Computed values

gaseous CH2C(O)OH; ωB97M-V//ωB97X-D3(BJ) (remark: not checked against measurements); adiabatic ionization potential with rearrangement of the cation 8.15 eV
gaseous Si2H3, name: disilenyl radical; PBE0-D3(BJ)//ωB97X-D3(BJ); first adiabatic ionization energy 7.58 eV
gaseous AlBr2(py), name: dibromo(pyridine)aluminium; ωB97M-V//ωB97X-D3(BJ) (remark: not checked against measurements); first adiabatic ionization energy 5.35 eV
gaseous Se(OtBu), name: (tert-butoxo)selenium; ωB97M-V//ωB97X-D3(BJ) (remark: not checked against measurements); first adiabatic ionization energy 8.22 eV
gaseous Rh(OAc)2, name: bis(acetato)rhodium; r2SCAN-D4//ωB97X-D3(BJ) (remark: not checked against measurements; a ground state's spin is unsure); first adiabatic ionization energy 8.29 eV
gaseous C2HF5, name: pentafluoroethane; r2SCAN-D4//ωB97X-D3(BJ); first adiabatic ionization energy 11.48 eV
gaseous Al(nPr)Cl, name: chloro(propyl)aluminium; r2SCAN-D4//ωB97X-D3(BJ); first adiabatic ionization energy 6.63 eV
gaseous Zn(iPr)2, name: diisopropylzinc; CCSD(T)//ωB97X-D3(BJ) (remark: not checked against measurements); first adiabatic ionization energy 7.72 eV
gaseous AgBr, name: silver monobromide; PBE0-D3(BJ)//ωB97X-D3(BJ) (remark: not checked against measurements; includes a large, rough spin-orbit shift); first adiabatic ionization energy 9.32 eV
gaseous SiHBrI, name: bromoiodosilyl radical; r2SCAN-D4//ωB97X-D3(BJ); first adiabatic ionization energy 7.61 eV
gaseous Si(O)H2, name: dihydridooxosilicon; r2SCAN-D4//ωB97X-D3(BJ) (remark: the ion is at best metastable); first adiabatic ionization energy 10.40 eV
gaseous MePO3H2, name: methylphosphonic acid; B2GP-PLYP-D3(BJ)//ωB97X-D3(BJ) (remark: not checked against measurements); first adiabatic ionization energy 10.21 eV
gaseous CoMe2, name: dimethylcobalt; PBE0-D3(BJ)//ωB97X-D3(BJ) (remark: not checked against measurements); first adiabatic ionization energy 7.68 eV; E(neutral) − E(anion) with both at the neutral equilibrium geometry 0.93 eV; adiabatic electron affinity 1.30 eV; vertical detachment energy of the anion 1.21 eV
gaseous NbCl4(NH3), name: amminetetrachloroniobium; ωB97M-V//ωB97X-D3(BJ) (remark: not checked against measurements); first adiabatic ionization energy 7.51 eV
gaseous GeCl2(NiPr2), name: dichloro(diisopropylamido)germanium; ωB97M-V//ωB97X-D3(BJ) (remark: not checked against measurements); first adiabatic ionization energy 7.07 eV
gaseous ReO3, name: rhenium trioxide; r2SCAN-D4//ωB97X-D3(BJ) (remark: not checked against measurements); first adiabatic ionization energy 10.47 eV; E(neutral) − E(anion) with both at the neutral equilibrium geometry 3.01 eV; adiabatic electron affinity 3.24 eV; vertical detachment energy of the anion 3.42 eV